Calculated properties

crystal, case, functional, remark, result
GeSe glass, one He atom, PBE0-D3(BJ) on r²SCAN+rVV10 geometries, not checked against measurements; a learned potential made the glass, "activation energy for permeation, from the gas phase to the top of the easiest path through the glass (median of 5 cells) 0.62 eV; migration barrier from the lowest-energy site to the highest saddle point on the most favorable path through the glass, median across 5 simulation cells 0.57 eV"
Y₂Si₂O₇ glass, "one triplet O2 molecule, closest guest–host pair O···O at 2.29 Å, in one cell's bottleneck centred 1.76 Å from the nearest atom of the glass without the guest", r²SCAN on r²SCAN+rVV10 geometries, "not checked against measurements; a learned potential made the glass; the search can miss sites where the gas takes an electron or reacts; what the saddle joins is unconfirmed; the top is approximate, as no saddle converged", "permeation barrier (highest point on the lowest-barrier path through the glass, relative to the free gas) 2.24 eV; E_a for diffusion (highest transition state on the easiest route through the glass vs. the most stable site) 1.97 eV"